DFT results

Formula & Space group & System & Theory & Substitutional energy [eV] \\
\hline
zinc molybdenum oxide & C2/m & chlorine at the oxygen position ($\mathrm{Cl_{O}}$) (site 3 of 5), site fraction 1/16 & HSE06 & 2.18 \\